First-principles data

r²SCAN+SOC predicts that VP₂ in P6/mmm has a calculated band gap of 0.0 eV.

PBEsol gives Cd₄Zn₂Se₅Te in P3m1 (pressure: 0.5 GPa) a lowest ω_opt(Γ) (< 0 if imaginary) of 21.11 cm⁻¹.

WC predicts that Ti₂TaNbN₄ in I4/mmm has a calculated band gap of 0.0 eV.

PBE0-1/3 gives InAl₂B₂As₅ in R3m a calculated band gap of 1.4 eV.

PBEsol gives SrAcInO₄ in I4mm an electron effective mass of 0.31 m0.

PBEsol predicts that SnAs in P63/mmc (remark: without LO-TO splitting) has an ω_max(Γ) of 184 cm⁻¹.

SevenNet-l3i5+D3(BJ) (machine-learned potential) gives Zn₃S₂Se in R3m ((0001) plane strained biaxially by +4.5%) an average volume per atom of 22 Å3/atom.

SevenNet-0 (machine-learned potential) predicts that Al2Si2SO5 in Cm has a B0 of 98 GPa.